Calculated properties

* zinc blende ZnSe, point defect Va_Zn, total magnetic moment 1 μB for q = -1 and 0 μB for q = -2: DD-r2SCAN transition level above valence band (-1/-2) 0.81 eV, transition level below conduction band (-1/-2) 2.00 eV
* wurtzite beryllium oxide in P6₃mc, no. 186, point defect Agᵢ: DD-RSH-CAM (remark: a lower state may be missing; the carriers may be the host's own; less sure for a partly filled d or f shell; the host's gap may be too wide; this method missed its lab check) transition level above valence band (+2/+1) 2.69 eV, transition level below conduction band (+2/+1) 8.97 eV
* beta-silicon nitride in P6₃/m, no. 176, C_Si–Ti_Si pair, spin-polarized, total moment 0 μB at charge state 0 and 1 μB at charge state -1, not the lowest-energy structure but a metastable one at charge state -1: DD-r2SCAN transition level above valence band (0/-1) 3.92 eV, transition level below conduction band (0/-1) 3.03 eV
* IGZO in P2/m, no. 10, N_O–Zn_Ga pair, ordered cation arrangement, at the O site with 2 Ga and 2 Zn nearest neighbours, mean distance 1.99 Å, net magnetization 2 μB in charge state +2 and 1 μB in charge state +1, metastable structure in charge state +1: HSE06 (remark: one charge is never the lowest (negative U)) transition level above valence band (+2/+1) 1.88 eV, transition level below conduction band (+2/+1) 1.14 eV
* monoclinic ZrO2 in P21/c, Fe on Zr's site, net spin 6 μB at charge +2 and 5 μB at charge +1: HISS (remark: the host itself traps this carrier about as well; this method missed its lab check) transition level above valence band (+2/+1) 0.88 eV, transition level below conduction band (+2/+1) 5.25 eV
* ordered Ga₀.₁₂₅Al₀.₈₇₅N in Cm, no. 8, point defect Agᵢ, ordered alloy: G0W0@r2SCAN + r2SCAN relaxation energies (remark: a lower state may be missing; less sure for a partly filled d or f shell; the host's gap may be too narrow; not converged with the cell's size; not checked against measurements) transition level above valence band (+1/-1) 4.71 eV
* galena (lead sulfide), point defect Nb_Pb: DD-RSH-CAM (remark: spin-orbit coupling matters here, and is left out; less sure for a partly filled d or f shell; this method missed its lab check) transition level above valence band (+3/+2) 0.45 eV, transition level below conduction band (+3/+2) 0.14 eV
* low quartz (silica), Al_Si–N_O pair, charge-state-specific ground-state geometry: r2SCAN (remark: its two charges lie on unlike sites or axes; not checked against measurements) transition level above valence band (+1/0) 0.47 eV